amorphous In-Ga-Zn oxide (In:Ga:Zn = 1:1:4), Zn atom (bonded to 4 O; 3.78 Å from the defect) at an O vacancy holding one H (charge -1; as H on metal; the missing O was bonded to 1 Ga and 2 Zn; nearest metals Zn at 1.6 Å, Zn at 1.7 Å, Zn at 2.1 Å, Zn at 2.2 Å and Zn at 3.3 Å) / HSE06 on r2SCAN geometries (remark: such values missed their lab check; a learned potential made the glass; it may ionize in a larger cell; metals trap two of the electrons, and in HSE06 such forms are almost never as stable as charge +1; includes a lasting rearrangement of the glass) / ⁶⁷Zn NMR quadrupolar coupling parameter C_Q: -22.6 MHz
glassy InGaZnO$_4$, Zn atom (bonded to 6 O; to 5 O without the defect; 3.24 Å from the defect) at an O vacancy (charge 0; the missing O was bonded to 1 In, 1 Ga and 2 Zn; nearest metals Ga at 1.7 Å, Zn at 1.8 Å, Zn at 2.3 Å, In at 2.4 Å and Zn at 3.2 Å) / LAK on r2SCAN geometries (remark: such values missed their lab check; a learned potential made the glass) / ⁶⁷Zn NMR quadrupolar coupling parameter C_Q: -5.5 MHz
amorphous indium gallium zinc oxide with an atomic ratio of In:Ga:Zn = 2:3:1, Zn atom (bonded to 5 O at 1.97 to 2.28 Å), pristine, quenched model 1 / HSE06 on r2SCAN geometries (remark: such values missed their lab check; a learned potential made the glass; the sign means little, as η is near 1) / ⁶⁷Zn NMR quadrupolar coupling parameter C_Q: -17.1 MHz
amorphous indium gallium zinc oxide with an atomic ratio of In:Ga:Zn = 1:3:2, Zn atom (bonded to 4 O; 3.16 Å from the defect) at an O vacancy holding two H (charge 0; as two H on metals; the missing O was bonded to 2 Ga and 1 Zn; nearest metals Ga at 1.9 Å, Ga at 2.0 Å, Zn at 2.2 Å, Ga at 3.1 Å and Ga at 3.2 Å) / HSE06 on r2SCAN geometries (remark: such values missed their lab check; a learned potential made the glass) / ⁶⁷Zn NMR quadrupolar coupling parameter C_Q: 25.0 MHz
a-InZnO (In:Zn = 1:3), Zn atom (bonded to 4 O; 2.64 Å from the defect) at an O vacancy (charge +2; the missing O was bonded to 2 In and 2 Zn; nearest metals Zn at 1.8 Å, Zn at 2.4 Å, In at 2.6 Å, Zn at 2.6 Å and In at 2.7 Å) / HSE06 on r2SCAN geometries (remark: such values missed their lab check; a learned potential made the glass; the sign means little, as η is near 1) / ⁶⁷Zn NMR quadrupolar coupling parameter C_Q: -18.5 MHz
amorphous indium gallium zinc oxide with an atomic ratio of In:Ga:Zn = 4:2:3, Zn atom (with a share of the trapped electrons; neighbours O at 1.94, 2.07 and 2.08 Å; nearest metal In at 2.78 Å; 2.22 Å from the defect) at an O vacancy holding one H (charge -1; as H on metal; the missing O was bonded to 2 In and 2 Zn; nearest metals In at 2.1 Å, Zn at 2.2 Å, Zn at 2.3 Å, In at 2.4 Å and In at 2.8 Å) / LAK on r2SCAN geometries (remark: such values missed their lab check; a learned potential made the glass; it may ionize in a larger cell; metals trap two of the electrons, and in HSE06 such forms are almost never as stable as charge +1) / ⁶⁷Zn NMR quadrupolar coupling parameter C_Q: 13.2 MHz / η$_Q$: 0.80
amorphous indium gallium zinc oxide with an atomic ratio of In:Ga:Zn = 2:1:3, Zn atom (bonded to 4 O; 3.72 Å from the defect) at interstitial H (charge +1; as a hydroxyl; nearest metals Zn at 2.4 Å, Zn at 2.4 Å, In at 2.7 Å, In at 2.8 Å and In at 2.8 Å) / DFT-r2SCAN (remark: such values missed their lab check; a learned potential made the glass) / ⁶⁷Zn NMR quadrupolar coupling parameter C_Q: -20.0 MHz / η$_Q$: 0.69
amorphous indium gallium zinc oxide with an atomic ratio of In:Ga:Zn = 3:1:2, Zn atom (bonded to 4 O; 3.86 Å from the defect) at interstitial H (charge +1; as a hydroxyl; nearest metals Zn at 2.2 Å, Ga at 2.5 Å, Ga at 2.8 Å, Zn at 2.8 Å and In at 3.0 Å) / HSE06 on r2SCAN geometries (remark: such values missed their lab check; a learned potential made the glass) / ⁶⁷Zn NMR quadrupolar coupling parameter C_Q: -19.6 MHz
amorphous indium gallium zinc oxide with an atomic ratio of In:Ga:Zn = 1:3:6, Zn atom (bonded to 4 O; 3.39 Å from the defect) at an O vacancy (charge 0; the missing O was bonded to 4 Zn; nearest metals Zn at 1.6 Å, Zn at 1.7 Å, Zn at 1.8 Å, Zn at 1.9 Å and Zn at 2.7 Å) / LAK on r2SCAN geometries (remark: such values missed their lab check; a learned potential made the glass) / ⁶⁷Zn NMR quadrupolar coupling parameter C_Q: 22.7 MHz
amorphous indium gallium zinc oxide with an atomic ratio of In:Ga:Zn = 1:1:2, Zn atom (bonded to 4 O; 3.55 Å from the defect) at interstitial H (charge +1; as a hydroxyl; nearest metals Zn at 2.4 Å, Zn at 2.6 Å, Zn at 2.9 Å, In at 2.9 Å and In at 3.4 Å) / LAK on r2SCAN geometries (remark: such values missed their lab check; a learned potential made the glass) / ⁶⁷Zn NMR quadrupolar coupling parameter C_Q: 28.5 MHz
a-GaZnO (Ga:Zn = 1:5), Zn atom (bonded to 4 O at 1.93 to 2.11 Å) (the lower in coupling of 2 such), pristine, quenched model 1 / HSE06 on r2SCAN geometries (remark: such values missed their lab check; a learned potential made the glass) / ⁶⁷Zn NMR quadrupolar coupling parameter C_Q: -22.3 MHz
amorphous indium gallium zinc oxide with an atomic ratio of In:Ga:Zn = 5:1:6, Zn atom (bonded to 4 O; 3.81 Å from the defect) at interstitial H (charge -1; as H on metal; nearest metals Zn at 1.7 Å, Zn at 1.8 Å, In at 2.6 Å, In at 2.9 Å and Ga at 3.0 Å) / DFT-r2SCAN (remark: such values missed their lab check; a learned potential made the glass; usually not the lowest form at this charge) / ⁶⁷Zn NMR quadrupolar coupling parameter C_Q: -19.3 MHz / η$_Q$: 0.29
a-GaZnO (Ga:Zn = 1:1), Zn atom (bonded to 4 O at 1.84 to 2.33 Å), pristine, quenched model 2 / LAK on r2SCAN geometries (remark: such values missed their lab check; a learned potential made the glass) / ⁶⁷Zn NMR quadrupolar coupling parameter C_Q: -38.3 MHz
amorphous indium gallium zinc oxide with an atomic ratio of In:Ga:Zn = 5:1:3, Zn atom (bonded to 3 O; to 4 O without the defect; 2.26 Å from the defect) at an O vacancy holding one H (charge +1; as H on metal; the missing O was bonded to 1 Ga and 2 Zn; nearest metals Ga at 1.9 Å, Zn at 2.0 Å, Zn at 2.3 Å, In at 3.0 Å and Ga at 3.4 Å) / DFT-r2SCAN (remark: such values missed their lab check; a learned potential made the glass; the sign means little, as η is near 1) / ⁶⁷Zn NMR quadrupolar coupling parameter C_Q: -43.4 MHz / η$_Q$: 0.92
amorphous indium gallium zinc oxide with an atomic ratio of In:Ga:Zn = 2:1:1, Zn atom (bonded to 5 O at 1.93 to 2.21 Å), pristine, quenched model 5 / DFT-r2SCAN (remark: such values missed their lab check; a learned potential made the glass) / ⁶⁷Zn NMR quadrupolar coupling parameter C_Q: -25.9 MHz / η$_Q$: 0.68